DFT results

monoclinic ZrO2 (P21/c), Cl on O's site next to N on O's site, charge -1, spin 1/2, on the O site with 4 Zr at a mean 2.21 Å and the O site with 3 Zr at a mean 2.09 Å, about C1 symmetry, nucleus: Zr with 7 O at 2.06 to 2.30 Å, 5.56 Å from the atom with the most spin; DD-PBE0 on HSE06 geometries (remark: not checked against measurements); e²qQ/h (⁹¹Zr) -25.5 MHz